Calculated properties

amorphous phase of Si₂N₂O, reaction Si-N + H2 → Si-H + H-N of one molecule with one Si-N bond, one representative 1.75 Å bond, attacked Si coordinated by 1 O and 3 N, leaving N by 3 Si at 119° and 132° to that bond; transition-state theory on r²SCAN+rVV10 (remark: not checked against measurements; a learned potential made the glass; other bonds change too; the highest of 2 saddles; no tunnelling or back reaction); common logarithm of the preexponential factor A in s⁻¹ (T = 25 °C, zero-point contribution included) 12.2; lg k at 400 °C (rate constant k in s⁻¹, reactant molecule already beside the bond) -6.1; log10 of the reaction rate per bond in s⁻¹ at 400 °C, in equilibrium with the gas at 1 bar -16.0; common logarithm of the preexponential factor A in s⁻¹ (T = 400 °C, zero-point contribution included) 12.2; lg k at 900 °C (rate constant k in s⁻¹, reactant molecule already beside the bond) 1.6; log10 of the reaction rate per bond in s⁻¹ at 900 °C, in equilibrium with the gas at 1 bar -6.5
AlMe2Cl on clean Re(0001), coverage 0.95 per nm², reacted: split into AlC2H6 (on Re) and Cl (on Re), 1 Al-Cl bond opened; rev-vdW-DF2 (remark: the same calculation in r2SCAN+rVV10 missed its lab check; counts from the monomer, though the vapour can be largely dimers; other products may be lower); reactive chemisorption energy, gas-phase reference (negative = exothermic) -2.02 eV
gas-phase reaction ZnMe(NC4H8) → ZnMe + NC4H8, NC4H8: pyrrolidino; a collision-limit estimate on r²SCAN-D4//PBE0-D3(BJ) (remark: not checked against measurements); common logarithm of an upper bound on the high-pressure-limit rate constant in s⁻¹ at 200 °C -10.6; common logarithm of an upper bound on the high-pressure-limit rate constant in s⁻¹ at 300 °C -5.6; common logarithm of an upper bound on the high-pressure-limit rate constant in s⁻¹ at 400 °C -2.0
tetragonal GeSi₃ (P-4m2), Er(Si) center, ordered alloy, Wyckoff position 2g with 2 Si and 2 Ge neighbors at an average distance of 2.38 Å; HSE06 (remark: a further charge may be stable; this method missed its lab check); maximum stable charge state, q_max 1 e; lowest stable charge state -1 e
Ir (Fm-3m), Pd on Ir's site; r²SCAN + defect scattering theory (remark: spin-orbit coupling would change it); residual resistivity per atomic percent in the dilute limit 1.55 μΩ cm per at.%
gas-phase electron-impact dissociative ionization e + CoBr(CO)₂ → CoBr(CO)⁺ + CO + 2e; B2GP-PLYP-D3(BJ)//ωB97X-D3(BJ) (remark: not checked against measurements); thermodynamic threshold energy at 0 K 10.14 eV
amorphous In-Ga-Zn-O (In:Ga:Zn = 2:1:1), O atom (bonded to 3 In and 1 Ga; to 2 In and 1 Ga without the defect; 2.71 Å from the defect) at interstitial H (charge -1; as a hydroxyl; nearest metals Ga at 2.5 Å, Ga at 2.6 Å, In at 2.7 Å, In at 2.7 Å and In at 2.8 Å); r²SCAN (remark: not checked against measurements; a learned potential made the glass; metals trap two of the electrons, and in HSE06 such forms are almost never as stable as charge +1; includes a lasting rearrangement of the glass; without the cell's charged background, about 0.2 eV higher per unit of positive charge; with the core hole its sign may differ); initial-state O 1s core-level binding energy shift relative to the O average in the defect-free film 0.13 eV; O 1s BE shift (initial state only, same atom, defective minus pristine) 0.45 eV
reaction Ru(dmbd)(CO)* → Ru(CO)* + dmbd* on Ru/Si-terminated CsCl-type RuSi(110), dmbd: 2,3-dimethylbutadiene; rev-vdW-DF2; Ru-C bond length in the transition state (breaking bond) 2.97 Å; magnitude of the TS imaginary frequency with the slab atoms held fixed 89 cm-1; transition-state net Bader charge of the adsorbate -0.70 e; zero-point energy correction to the forward activation energy -0.09 eV
amorphous In-Ga-Zn-O (In:Ga:Zn = 1:1:2), O atom (bonded to 1 In, 1 Ga and 2 Zn; to 1 Ga and 3 Zn without the defect; 3.85 Å from the defect) at an O vacancy (charge +2; the missing O was bonded to 1 In, 1 Ga and 2 Zn; nearest metals Zn at 1.7 Å, In at 2.3 Å, Ga at 2.5 Å, Zn at 3.1 Å and Zn at 3.3 Å); r²SCAN (remark: such values missed their lab check; a learned potential made the glass; includes a lasting rearrangement of the glass); ¹⁷O quadrupolar coupling constant C_Q -2.92 MHz; quadrupole asymmetry parameter η 0.63
reaction Al(iPr-amd)I* → AlI* + iPr-amd* on Al/Ni-terminated NiAl(110), iPr-amd: N,N'-diisopropylacetamidinate; harmonic transition-state theory on r²SCAN+rVV10//rev-vdW-DF2 (remark: the same calculation in rev-vdW-DF2 missed its lab check on barriers; the saddle has no imaginary mode on a rigid slab; the barrier may be far too high, as the path may not begin at the reactant's lowest pose; DFT didn't follow the whole path); log10 of the backward rate constant in site⁻¹ s⁻¹ at 300 °C and unit coverages 8.7
clean molybdenum (110) versus OH-terminated amorphous Ta₂O₅ (4.7 OH/nm²), initial uptake of bis(tert-butylimido)bis(dimethylamido)molybdenum with no inhibitor, gas-phase precursor at a pressure of 10 Pa; transition-state theory on r²SCAN+rVV10 (no better than guessing on published processes) (remark: this method missed its lab check on sticking probabilities; first steps on ideal surfaces, not a film's selectivity; one patch of a glass that a learned potential made; the slab has a lower form; this approach missed its lab check on selectivity; uptake on Mo(110) may be too high; uptake on Ta2O5 may be too high); base-10 logarithm of the uptake rate on Mo(110) relative to Ta₂O₅ at 150 °C 0.0; base-10 logarithm of the uptake rate on Mo(110) relative to Ta₂O₅ at 250 °C 0.0; base-10 logarithm of the uptake rate on Mo(110) relative to Ta₂O₅ at 350 °C 0.0
stepped Si(001)-(2×1) with nonrebonded SB steps, H-terminated except at the reaction site, reaction Si3H8(g) → Si2H5* + SiH3* (dissociative adsorption) at two neighbouring atoms of a step's edge (bare Si and bare Si), A = 4.73 nm² per surface cell; transition-state theory on rev-vdW-DF2//r²SCAN+rVV10 (remark: r2SCAN+rVV10 missed its lab check on barriers; a spin crossing wasn't calculated); base-10 logarithm of the per-site rate (s⁻¹, per free site) of barrier crossing from the gas at 1 Torr and 400 °C 0.5; base-10 logarithm of the per-site rate (s⁻¹, per free site) of barrier crossing from the gas at 1 Torr and 600 °C 0.5; base-10 logarithm of the per-site rate (s⁻¹, per free site) of barrier crossing from the gas at 1 Torr and 800 °C 0.6; base-10 logarithm of the per-site rate (s⁻¹, per free site) of barrier crossing from the gas at 1 Torr and 1000 °C 0.7; log10 k_ads→TS (k in s⁻¹) at 400 °C 8.9; log10 k_ads→TS (k in s⁻¹) at 600 °C 9.6